* Y3Ir2 (space group P-3m1): r²SCAN mean Bader basin volume V_Bader of Y 16.4 Å³, mean Bader basin volume V_Bader of Ir 34.3 Å³
* tetragonal Hf2Pd3Pt (space group P4mm): r²SCAN mean Bader basin volume V_Bader of Hf 12.6 Å³, mean Bader basin volume V_Bader of Pd 18.5 Å³, mean Bader basin volume V_Bader of Pt 20.8 Å³
* CaY2Ge4O12 (space group Cmme): r²SCAN mean Bader basin volume V_Bader of Ca 12.1 Å³, mean Bader basin volume V_Bader of Y 12.4 Å³, mean Bader basin volume V_Bader of Ge 7.7 Å³, mean Bader basin volume V_Bader of O 15.4 Å³
* monoclinic Y4SiPS2 (space group P2/m): r²SCAN mean Bader basin volume V_Bader of Y 15.4 Å³, mean Bader basin volume V_Bader of Si 32.4 Å³, mean Bader basin volume V_Bader of P 30.6 Å³, mean Bader basin volume V_Bader of S 28.7 Å³